Simulation summary

Crystal & Symmetry & Functional & Result \\
\hline
InZn11Au & C2/m & r2SCAN & plasma energy ħω_p 6.67 eV; rms band velocity at the Fermi level 9.89 ×10⁵ m/s; ρ_0 × λ 11.8 ×10⁻¹⁶ Ω m²; ħω_p,min 6.51 eV; largest principal plasma frequency 6.77 eV; product of resistivity and electron mean free path along the most favourable axis 11.2 ×10⁻¹⁶ Ω m² \\
CuTi2HfN & P4/mmm & r2SCAN & net magnetization 0.00 μB per atom \\
In5S4 & Pa-3 & r2SCAN+rVV10 & ⟨q_Bader⟩(In) 0.74 e; ⟨q_Bader⟩(S) -0.93 e \\
PaNiAs & P-6m2 & r2SCAN & ⟨q_Bader⟩(Pa) 1.66 e; ⟨q_Bader⟩(Ni) -0.62 e; ⟨q_Bader⟩(As) -1.04 e \\
Tb2RuGe2 & C2/m & r2SCAN & resistivity × MFP, worst axis 44.5 ×10⁻¹⁶ Ω m² \\
Cd2AgBa & Cmcm & r2SCAN & EFG V_zz (Ba) 5.75 ×10²¹ V/m²; Ba quadrupolar asymmetry parameter η_Q 0.43; modulus of the barium nuclear quadrupole coupling e²Qq/h 32.8 MHz; highest Ba NQR frequency 16.9 MHz; EFG V_zz (Ag) 12.0 ×10²¹ V/m²; Ag quadrupolar asymmetry parameter η_Q 0.39 \\
La5As2O10Br & C2/m & r2SCAN & modulus of the bromine nuclear quadrupole coupling e²Qq/h 57.9 MHz; highest Br NQR frequency 31.4 MHz \\
Bi4In2S9 & P-3c1 & r2SCAN+rVV10 & effective hole mass parallel to the ab plane 1.0 m0; hole eff. mass (c direction) 0.48 m0 \\
C10H8Cl2CuN2 & P-1 & r2SCAN+rVV10 shifted to the HSE06 gap & refractive index at 589 nm for light polarized at 30° to a 1.61; refractive index at 589 nm in a direction 5° from the b axis 1.99; n(589 nm) at 51° from c 2.13 \\
Ti4GaSe8 & F-43m & r2SCAN & heat of formation -1.23 eV atom⁻¹ \\
Ca3P2O8 & P2_1/c & r2SCAN & m_e* at 7° from the ab-plane normal 0.55 m0; conduction-band effective mass at 7° from the a axis 0.63 m0; effective electron mass in the b direction 0.64 m0 \\
Ga4MnZnS8 & P-4 & r2SCAN & number of 3d electrons per zinc atom in filled states 10; occupied Zn 3d band center relative to the valence band maximum -6.24 eV; number of 3d electrons per manganese atom in filled states 5.3; occupied Mn 3d band center relative to the valence band maximum -2.20 eV; number of 4s electrons per gallium atom in filled states 1.0; occupied Ga 4s band center relative to the valence band maximum -7.66 eV \\